## AlGa3P4 (P3m1)
r2SCAN0 results
calculated minimum direct band gap: 3.224 eV

## NaSbTi2O6 (No. 12)
r2SCAN+D3(BJ)-ATM results
electron band mass: 1.42 mₑ

## CsRbLiInH6 (No. 156)
PET-OMat-S (machine-learned potential) results
ΔEf: -0.13 eV/atom

## K2TeO4 (No. 121)
PBEsol results
G_VRH: 3.75 GPa
E_VRH: 10.52 GPa
c11: 28.02 GPa
c12: 17.31 GPa
c13: 15.05 GPa

## BaMg2O3 (No. 71), at 8 GPa
PBEsol results
calculated minimum direct band gap: 3.404 eV

## zinc-blende CdSe, -3% biaxial strain in the (110) plane
B3PW91 results
min. optical phonon freq. at Γ (imag. as negative): 168.5 cm⁻¹

## Li3CeBi2 (No. 164), -0.75% biaxial strain in the (10-10) plane
HSE06 results
total magnetic moment per atom: 0.17 μ_B/atom

## MgHfAgZn (F-43m)
BEEF-vdW results
B0: 87 GPa

## CaCo2B2N (No. 139)
PBEsol results
DOS within ~0.4 eV of EF: 0.667 states/eV per atom
spin polarization P close to the Fermi level: -27.34 %
maximum local spin moment: 0.295 Bohr magnetons

## Nb4CuIn (No. 97)
HSE06 results
atomic volume: 17.7 Å^3/atom

## low cristobalite (SiO2), +1% biaxial strain in the (100) plane
PBEsol results
strain energy: -0.018 meV/atom
mean in-plane stress σ∥ (positive = tensile): 0.362 GPa

## W3Mo5 (Fmmm)
r2SCAN+SOC results
ΔEf: 0.01 eV/atom